Tl2O [R-3m]
functional: optB86b-vdW
density: 10.13 g/cm³
energy above competing phases: -85 meV/atom
lab value: density = 10.36 g/cm³ (rhombohedral)

YBi17In6O36 [P1]
functional: r2SCANh
theoretical band gap: 3.33 eV

Sc5Si6 [Cmmm]
functional: r2SCAN+rVV10
net moment: 0.00 μB/atom

ZrNb2Te6 [C2/m, no. 12]
functional: r2SCAN+D4
bulk modulus: 29 GPa

Ba5Hf4S13 [I4/mmm]
functional: r2SCAN+rVV10
shear modulus: 41 GPa
Young's modulus: 103 GPa

Tm3InN [Pm-3m]
functional: r²SCAN
density: 10.16 g/cm³
energy above competing phases: -87 meV/atom
states at Fermi level: 0.37 per eV per atom

Ga2MoO6 [Pbcn, no. 60]
functional: HSE
theoretical least direct gap: 3.14 eV
theoretical band gap with spin-orbit coupling: 3.12 eV

(130)-oriented Na3NbO4 surface [C2/m, no. 12]
functional: r2SCAN+rVV10
surface energy: 1.02 J/m2